First-principles data

In2AlN3 (space group Cmc21) was studied in the Wannier-Mott model (on r2SCAN's masses and permittivity) (remark: by the Wannier-Mott model), where its calculated exciton binding energy Eb accounted for in the optical band gap equals 0.04 eV.
Within the Wannier-Mott model (on r2SCAN's masses and permittivity), Mg4ZnSe5 (space group R3m) (remark: by the Wannier-Mott model) is found to have a calculated exciton binding energy Eb accounted for in the optical band gap of 0.09 eV.
Sc2GeTe4 (space group P2/m) was studied in the Wannier-Mott model (on r2SCAN's masses and permittivity) (remark: by the Wannier-Mott model), where its calculated exciton binding energy Eb accounted for in the optical band gap equals 0.01 eV.
Within the Wannier-Mott model (on r2SCAN's masses and permittivity), SrMo5O8 (space group P21/c) (remark: by the Wannier-Mott model) is found to have a calculated exciton binding energy Eb accounted for in the optical band gap of 0.04 eV.
Within the Wannier-Mott model (on r2SCAN's masses and permittivity), orthorhombic magnesium germanium nitride (remark: by the Wannier-Mott model) is found to have a calculated exciton binding energy Eb accounted for in the optical band gap of 0.12 eV.
Within the Wannier-Mott model (on r2SCAN's masses and permittivity), Ag2BeGeS4 (space group I-4) (remark: by the Wannier-Mott model) is found to have a calculated exciton binding energy Eb accounted for in the optical band gap of 0.06 eV.
GaAlN2 (space group Pmc21) was studied in the Wannier-Mott model (on r2SCAN's masses and permittivity) (remark: by the Wannier-Mott model), where its calculated exciton binding energy Eb accounted for in the optical band gap equals 0.11 eV.
BaSn3O4 (space group P-62c) was studied in the Wannier-Mott model (on r2SCAN's masses and permittivity) (remark: by the Wannier-Mott model), where its calculated exciton binding energy Eb accounted for in the optical band gap equals 0.15 eV.
Within the Wannier-Mott model (on r2SCAN's masses and permittivity), MgZn3Se4 (space group I-42m) (remark: by the Wannier-Mott model) is found to have a calculated exciton binding energy Eb accounted for in the optical band gap of 0.04 eV.
Li2ZnGeSe4 (space group Pc) was studied in the Wannier-Mott model (on r2SCAN's masses and permittivity) (remark: by the Wannier-Mott model), where its calculated exciton binding energy Eb accounted for in the optical band gap equals 0.11 eV.
Zn2GeSe4 (space group I-42m) was studied in the Wannier-Mott model (on r2SCAN's masses and permittivity) (remark: by the Wannier-Mott model), where its calculated exciton binding energy Eb accounted for in the optical band gap equals 0.05 eV.
MgHg3S4 (space group P-43m) was studied in the Wannier-Mott model (on r2SCAN's masses and permittivity) (remark: by the Wannier-Mott model), where its calculated exciton binding energy Eb accounted for in the optical band gap equals 0.02 eV.
In3GaO6 (space group Ia-3) was studied in the Wannier-Mott model (on r2SCAN's masses and permittivity) (remark: by the Wannier-Mott model), where its calculated exciton binding energy Eb accounted for in the optical band gap equals 0.15 eV.
YGaN2 (space group Pmc21) was studied in the Wannier-Mott model (on r2SCAN's masses and permittivity) (remark: by the Wannier-Mott model), where its calculated exciton binding energy Eb accounted for in the optical band gap equals 0.07 eV.
In2TiO5 (space group Pnma) was studied in the Wannier-Mott model (on r2SCAN's masses and permittivity) (remark: by the Wannier-Mott model), where its calculated exciton binding energy Eb accounted for in the optical band gap equals 0.16 eV.
KMgSb (space group P4/nmm) was studied in the Wannier-Mott model (on r2SCAN's masses and permittivity) (remark: by the Wannier-Mott model), where its calculated exciton binding energy Eb accounted for in the optical band gap equals 0.06 eV.
Within the Wannier-Mott model (on r2SCAN's masses and permittivity), ScInTe3 (space group Cmc21) (remark: by the Wannier-Mott model) is found to have a calculated exciton binding energy Eb accounted for in the optical band gap of 0.03 eV.
CdAlSbS (space group R3m) was studied in the Wannier-Mott model (on r2SCAN's masses and permittivity) (remark: by the Wannier-Mott model), where its calculated exciton binding energy Eb accounted for in the optical band gap equals 0.02 eV.
Within the Wannier-Mott model (on r2SCAN's masses and permittivity), Mg3ZnSe4 (space group I-42m) (remark: by the Wannier-Mott model) is found to have a calculated exciton binding energy Eb accounted for in the optical band gap of 0.09 eV.